Computed values

DFT (r2SCAN) predicts that LaSF [P63/mmc, #194] has a vibrational free energy F_vib at T = 50 K of 37 meV/atom, a vibrational free energy F_vib at T = 100 K of 34 meV/atom, a vibrational free energy F_vib at T = 200 K of 17 meV/atom, a vibrational free energy F_vib at T = 298 K of -9 meV/atom, a vibrational free energy F_vib at T = 600 K of -132 meV/atom and a vibrational free energy F_vib at T = 1000 K of -354 meV/atom. r2SCAN+U predicts that Na4UMo4O16 [I41/a, #88] has a vibrational free energy F_vib at T = 50 K of 66 meV/atom, a vibrational free energy F_vib at T = 100 K of 63 meV/atom, a vibrational free energy F_vib at T = 200 K of 51 meV/atom, a vibrational free energy F_vib at T = 298 K of 32 meV/atom, a vibrational free energy F_vib at T = 600 K of -65 meV/atom and a vibrational free energy F_vib at T = 1000 K of -248 meV/atom. r2SCAN+rVV10 predicts that Sr3SnSe4 [Pmm2, #25] has a vibrational free energy F_vib at T = 50 K of 20 meV/atom, a vibrational free energy F_vib at T = 100 K of 14 meV/atom, a vibrational free energy F_vib at T = 200 K of -13 meV/atom, a vibrational free energy F_vib at T = 298 K of -52 meV/atom, a vibrational free energy F_vib at T = 600 K of -214 meV/atom and a vibrational free energy F_vib at T = 1000 K of -490 meV/atom. DFT (r2SCAN) gives RhSbO4 [P21/c, #14] a vibrational free energy F_vib at T = 50 K of 76 meV/atom, a vibrational free energy F_vib at T = 100 K of 75 meV/atom, a vibrational free energy F_vib at T = 200 K of 68 meV/atom, a vibrational free energy F_vib at T = 298 K of 55 meV/atom, a vibrational free energy F_vib at T = 600 K of -21 meV/atom and a vibrational free energy F_vib at T = 1000 K of -175 meV/atom. r2SCAN+rVV10 predicts that Cs5GeAs3 [Pnma, #62] has a vibrational free energy F_vib at T = 50 K of 14 meV/atom, a vibrational free energy F_vib at T = 100 K of 3 meV/atom, a vibrational free energy F_vib at T = 200 K of -33 meV/atom, a vibrational free energy F_vib at T = 298 K of -81 meV/atom, a vibrational free energy F_vib at T = 600 K of -272 meV/atom and a vibrational free energy F_vib at T = 1000 K of -586 meV/atom. r2SCAN+rVV10 gives La3HfSb5 [P63/mcm, #193] a vibrational free energy F_vib at T = 50 K of 19 meV/atom, a vibrational free energy F_vib at T = 100 K of 12 meV/atom, a vibrational free energy F_vib at T = 200 K of -15 meV/atom, a vibrational free energy F_vib at T = 298 K of -54 meV/atom, a vibrational free energy F_vib at T = 600 K of -219 meV/atom and a vibrational free energy F_vib at T = 1000 K of -497 meV/atom. r2SCAN+rVV10 predicts that Li2TeO3 [C2/c, #15] has a vibrational free energy F_vib at T = 50 K of 71 meV/atom, a vibrational free energy F_vib at T = 100 K of 69 meV/atom, a vibrational free energy F_vib at T = 200 K of 60 meV/atom, a vibrational free energy F_vib at T = 298 K of 44 meV/atom, a vibrational free energy F_vib at T = 600 K of -39 meV/atom and a vibrational free energy F_vib at T = 1000 K of -205 meV/atom. DFT (r2SCAN) predicts that MnAu4 [I4/m, #87] has a vibrational free energy F_vib at T = 50 K of 17 meV/atom, a vibrational free energy F_vib at T = 100 K of 9 meV/atom, a vibrational free energy F_vib at T = 200 K of -21 meV/atom, a vibrational free energy F_vib at T = 298 K of -63 meV/atom, a vibrational free energy F_vib at T = 600 K of -237 meV/atom and a vibrational free energy F_vib at T = 1000 K of -528 meV/atom. r2SCAN+rVV10 predicts that Fe4TeSe3 [Amm2, #38] has a vibrational free energy F_vib at T = 50 K of 30 meV/atom, a vibrational free energy F_vib at T = 100 K of 25 meV/atom, a vibrational free energy F_vib at T = 200 K of 5 meV/atom, a vibrational free energy F_vib at T = 298 K of -27 meV/atom, a vibrational free energy F_vib at T = 600 K of -166 meV/atom and a vibrational free energy F_vib at T = 1000 K of -409 meV/atom. DFT (r2SCAN) gives MgP2 [Pna21, #33] a vibrational free energy F_vib at T = 50 K of 50 meV/atom, a vibrational free energy F_vib at T = 100 K of 48 meV/atom, a vibrational free energy F_vib at T = 200 K of 37 meV/atom, a vibrational free energy F_vib at T = 298 K of 16 meV/atom, a vibrational free energy F_vib at T = 600 K of -86 meV/atom and a vibrational free energy F_vib at T = 1000 K of -278 meV/atom. DFT (r2SCAN) predicts that LiCaAlN2 [P21/c, #14] has a vibrational free energy F_vib at T = 50 K of 78 meV/atom, a vibrational free energy F_vib at T = 100 K of 77 meV/atom, a vibrational free energy F_vib at T = 200 K of 72 meV/atom, a vibrational free energy F_vib at T = 298 K of 61 meV/atom, a vibrational free energy F_vib at T = 600 K of -8 meV/atom and a vibrational free energy F_vib at T = 1000 K of -153 meV/atom. DFT (r2SCAN) gives LaNi4Si [Cmmm, #65] a vibrational free energy F_vib at T = 50 K of 34 meV/atom, a vibrational free energy F_vib at T = 100 K of 31 meV/atom, a vibrational free energy F_vib at T = 200 K of 14 meV/atom, a vibrational free energy F_vib at T = 298 K of -14 meV/atom, a vibrational free energy F_vib at T = 600 K of -141 meV/atom and a vibrational free energy F_vib at T = 1000 K of -368 meV/atom.